First-principles data

Formula	Space group	System	Theory	Remark	Result
amorphous oxide of Ga and Zn in the atomic ratio 1:2	-	Zn atom (neighbours O at 1.85, 1.87 and 2.02 Å; nearest metal Zn at 2.80 Å; 2.31 Å from the defect) at an O vacancy (charge +2; the missing O was bonded to 1 Ga and 3 Zn; nearest metals Ga at 2.1 Å, Zn at 2.3 Å, Zn at 2.4 Å, Zn at 2.5 Å and Zn at 3.2 Å)	r²SCAN	not checked against measurements; a learned potential made the glass; without the cell's charged background, about 0.2 eV higher per unit of positive charge; with the core hole its sign may differ	initial-state Zn 1s core-level binding energy shift relative to the Zn average in the defect-free film 0.96 eV; initial-state Zn 1s core-level binding energy shift relative to the same atom in the defect-free structure 0.98 eV
wurtzite zinc oxide	-	Cu–Li complex (Cu_Zn–Li_i), charge 0	r²SCAN	such values missed their lab check	ΔEB(O 1s) w.r.t. perfect bulk (initial-state approx., 1 atom, 1.8 Å from defect center) 0.33 eV; ΔEB(O 1s) relative to the perfect crystal (initial state, mean of 2 atoms 2.1 Å from the defect centre) -0.56 eV; ΔEB(O 1s) w.r.t. perfect bulk (initial-state approx., 1 atom, 2.6 Å from defect center) 0.07 eV; ΔEB(O 1s) w.r.t. perfect bulk (initial-state approx., 1 atom, 3.0 Å from defect center) 0.15 eV; ΔEB(O 1s) relative to the perfect crystal (initial state, mean of 2 atoms 3.8 Å from the defect centre) 0.07 eV
cobalt disilicide (CoSi2)	Fm-3m	vacancy-mediated Ca diffusion, on Si's site, paired with a vacancy of Si	r²SCAN	this method missed its lab check; an upper bound	extrinsic diffusion activation energy (fixed vacancy concentration) 0.20 eV
ditantalum nitride (Ta2N)	P-3m1	unsupported Ø 1.15 nm nanowire with [2-1-10] axial orientation, made, 24 atoms per repeat, as Ta16N8	RPBE on rescaled r2SCAN geometries	not checked against measurements	energy per atom relative to the bulk crystal at 0 K 0.803 eV per atom; excess energy per unit nominal surface area at 0 K 2.72 J/m^2
substitutional W on the Se site in freestanding 2H-MoSe2 monolayer	-	-	HSE06	-	preferred charge state when the Fermi level lies at the middle of the band gap 0.00 e; most positive stable charge state 1 e; lower limit of the stable charge-state range -1 e
tetragonal magnesium fluoride	-	Mg-site Pb (Pb_Mg)	DD-RSH-CAM	spin-orbit coupling matters here, and is left out; the host's gap may be too wide	(0/-) level relative to the valence band maximum 12.33 eV; (0/-) level's depth below the conduction band minimum 1.88 eV; (-/2-) level relative to the valence band maximum 13.11 eV; (-/2-) level's depth below the conduction band minimum 1.11 eV
aqueous speciation reaction [B(H3SiO4)(OH)2] + H4SiO4 = [B(H3SiO4)2(OH)] + H2O	-	ligand, in any protonation state: silicate	r2SCAN-D4/SMD//B3LYP-D4 with no outer waters	not checked against measurements, and ωB97M-V/SMD's mean absolute error on binding constants is 9.3 log units	log10 equilibrium constant (25 °C) -2.1
diniobium nitride (Nb2N)	P-31m	Nb-site In (In_Nb)	RPBE on r2SCAN geometries	not checked against measurements	dissolution energy of In with elemental bulk In and Nb as reference states 2.98 eV
4H-SiC slab with SiO2-covered polar surfaces	-	C atom (bonded to 1 N at 1.47 Å and 3 Si at 1.87 to 1.90 Å; bonded to the added N; 0.7 Å into the 4H-SiC from the interface at the C face (000-1) of 4H-SiC) at a C dangling bond (backed by three Si) with added NH2 (charge 0; 0.6 Å into the amorphous SiO2 from the interface at the C face (000-1) of 4H-SiC) in a stack	r2SCAN ΔSCF on HSE06 geometries	atoms' shifts narrowly missed their lab check; one small model of the interface	ΔEB(C 1s) relative to the mean EB inside the 4H-SiC without the defect 0.99 eV
interstitial Si near the interface of SiO2 on Si3N4	-	6.6 Å into the amorphous Si3N4 from interface 2, bonded to 4 N at charge +4, bonded to 1 H + 2 N + 1 Si at charge -2	HSE06	one site in one model; a metastable level; the glass itself may hold the carrier; includes a wider rearrangement of the stack; the defect moves or rebonds away from this site; not converged with the cell's size; its depth differs with its charge; this method missed its lab check	thermodynamic transition level ε(0/-1) relative to the valence band maximum of amorphous Si3N4 3.57 eV; (0/-1) charge transition level below the CBM of amorphous Si3N4 0.87 eV; thermodynamic transition level ε(0/-1) relative to the valence band maximum of amorphous SiO2 5.91 eV; (0/-1) charge transition level below the CBM of amorphous SiO2 1.56 eV
dissociation step *Ti(C6H6)2(NH3) → *Ti(C6H6)2 + *NH3 on the (100) facet of TiN terminated by both N and Ti	-	-	harmonic transition-state theory on r2SCAN+rVV10//rev-vdW-DF2	the same calculation in rev-vdW-DF2 missed its lab check on barriers	decadic logarithm of the forward rate coefficient in s⁻¹ at 200 °C 11.2; decadic logarithm of the forward rate coefficient in s⁻¹ at 300 °C 11.4; decadic logarithm of the forward rate coefficient in s⁻¹ at 400 °C 11.6; log10 of the reverse rate constant in s⁻¹ at 300 °C, per site at unit coverages 2.5
clean rutile TiO2(110) slab	-	ordered monolayer of the sulfonic acid C12H26O3S (R-SO3H → RSO3* + H*, R = dodecyl, H* on a surface anion), 2.61 molecules per nm², 1 per cell	rev-vdW-DF2	sensitive to the slab's thickness	total number of gauche linkages in the tails 0 per cell; average number of bonds between adsorbate and surface, Nb 2 per molecule; mean bonding distance between oxygen in the molecule and titanium in the surface 2.08 Å